Simulation summary

## PdTa2S5Se, ultrathin sheet, uniaxial strain ε_xx = +3%, x ∥ shortest lattice vector
PBEsol results
lattice constant a: 3.346 Å
lattice constant b: 18.06 Å
mean distance to the nearest neighbour: 2.407 Å
height between the outermost atoms: 3.571 Å
shortest distance from Pd to its first shell of neighbours: 2.314 Å
longest distance from Pd to its first shell of neighbours: 2.438 Å

## hexagonal silicon pyrophosphate (SiP2O7) (P63/m, #176), (0001) plane strained biaxially by -1.5%
PBEsol results
lattice constant a: 4.668 Å
lattice constant c: 12.11 Å
density: 2.937 g/cm³
mean distance to the nearest neighbour: 1.549 Å
shortest distance from O to its first shell of neighbours: 1.519 Å
longest distance from O to its first shell of neighbours: 1.569 Å
experimental value: unstrained SiP2O7 (AIII, monoclinic, P21/c): density = 3.046 g/cm³ (single crystal, X-ray density, X-ray diffraction)